DFT results

4H-SiC, Si–P defect pair (Si<sub>C</sub>–P<sub>C</sub>), 4H polytype, charge +1, Cs symmetry
functional: r²SCAN
interatomic distance d_Si–Si from the defect Si, averaged over 4 adjacent Si atoms: 2.144 angstrom
total spin magnetic moment: 0 Bohr magnetons